r2SCAN predicts that CoNi₅Pd (space group R3m) has a D(E) averaged from about 0.2 eV below to about 0.2 eV above EF of 1.186 states/eV per atom, a spin polarization P close to the Fermi level of -75.06 % and a max. atomic spin moment ms of 1.997 Bohr magnetons. r2SCAN gives RhRu₄Ti₅(110) surface (space group P4/mmm) (6.5 Å thick) a D(E) averaged from about 0.2 eV below to about 0.2 eV above EF of 0.699 states/eV per atom. HSE06 gives a thin (100)-oriented layer of Pd₄Si₄Sr (film thickness ~8 Å, plane indexed on the ordered lattice, Pt replacing the outermost Pd atoms) a D(E) averaged from about 0.2 eV below to about 0.2 eV above EF of 0.234 states/eV per atom. PBEsol predicts that the (101) surface of PdSe (space group P42/mmc) (6.3 Å film) (remark: doubtful: this method may have relaxed the cell to another structure than the given one) has a D(E) averaged from about 0.2 eV below to about 0.2 eV above EF of 0.575 states/eV per atom. PBEsol predicts that CuLa₂Si₂Zn(112̄0) surface (space group P6̄m2) (8.3 Å thick) has a D(E) averaged from about 0.2 eV below to about 0.2 eV above EF of 0.763 states/eV per atom. HSE06 predicts that the (100) surface of USi₂ (uranium disilicide) (space group I4₁/amd) (3.8 Å thick) has a D(E) averaged from about 0.2 eV below to about 0.2 eV above EF of 0.728 states/eV per atom. TM gives a freestanding sheet of TaSe₂ (tantalum(IV) selenide) (space group Cmce) (3-layer slab) a D(E) averaged from about 0.2 eV below to about 0.2 eV above EF of 0.823 states/eV per atom. PBEsol gives Sb₄SeTe₅(100) surface (space group Imm2) (6.5 Å thick) a D(E) averaged from about 0.2 eV below to about 0.2 eV above EF of 0.388 states/eV per atom.